| crystal | space group | case | theory | result |
|---|---|---|---|---|
| W7ReSi4 | C2, No. 5 | - | r²SCAN | bulk modulus 304 GPa |
| ordered Sn0.5Ge0.5O2 | I4_1md, No. 109 | - | r²SCAN | shear modulus 107 GPa; Young's modulus 277 GPa |
| Hf4Zr2N5 | C2/m, No. 12 | - | r²SCAN | energy of formation -1.76 eV per atom |
| LiBiS2 | Fdd2 | (010) surface | r²SCAN | surface energy 0.30 J/m² |
| Lu2HfS5 | C2/m, No. 12 | - | HSE06 | calculated least direct gap 2.65 eV; calculated band gap with spin-orbit coupling 2.26 eV |
| TiSn2O4 | P4_2/mbc, No. 135 | - | r²SCAN | density 5.38 g/cm³; energy above competing phases 23 meV/atom; cohesive energy 5.43 eV/atom |
| CdGe15F32 | P1, No. 1 | - | r2SCAN+D4 | volume 15.9 Å³ per atom |
| Ba26MgO27 | Fm-3m, No. 225 | - | r2SCAN0 | density 6.01 g/cm³; energy above competing phases 49 meV/atom |
| MgHg2CdSe4 | I-42m, No. 121 | neutral selenium vacancy defect, Se-rich conditions | r2SCAN+rVV10 | defect formation energy 2.12 eV |
| SrCaHf2O6 | Pmc2_1, No. 26 | - | DD-RSH-CAM with spin-orbit coupling | calculated band gap 7.39 eV |
| Hg30Be8SnTcSe40 | P1 | - | r2SCAN+rVV10 | density 7.56 g/cm³; energy above competing phases 75 meV/atom; cohesive energy 2.48 eV/atom |
| Y10Ge5Sb | Amm2 | - | r²SCAN | shear modulus 53 GPa; Young's modulus 128 GPa |